| Formula | Space group | Method | Remark | Maximum zone-center phonon frequency (no LO-TO splitting) [cm^-1] |
|---|---|---|---|---|
| CrNi$_{8}$ | I4/mmm | PET-OMat-S (machine-learned potential) | without LO-TO splitting | 278 |
| AlCo$_{3}$U$_{2}$ | P6$_{3}$/mmc | r²SCAN | without LO-TO splitting | 418 |